Computed values

| Crystal | Symmetry | System | Functional | Result |
|---|---|---|---|---|
| Ga5MgN6 | P31m | - | r2SCAN, from the Fermi surface | mean plasma frequency 2.21 eV |
| BiIn2K2As | P4mm | - | r2SCAN+rVV10 | E_f -0.4 eV atom⁻¹ |
| gamma′-vanadia | Pnma | - | r2SCAN+rVV10 | shear modulus G 24 GPa; Young's modulus (Y) 60 GPa |
| BeZrB | P63/mmc | - | r²SCAN | mean atomic volume 12 Å^3/atom |
| PdRuCa2H6 | Fm-3m | - | r²SCAN | mass density 4.92 g/cm3; E_hull (compound itself excluded from the hull) 46 meV atom⁻¹; cohesive energy of the solid 3.45 eV atom⁻¹ |
| CdLi2GeS4 | I-42m | - | r²SCAN | net magnetic moment μ 0.0 μ_B/atom |
| CuZnS2 | R3m | (0001) surface | r²SCAN | γ_surf 0.4 J m-2 |
| (210) ZnMgSb4 surface | P21/c | - | r2SCAN+rVV10 | γ_surf 0.5 J m-2 |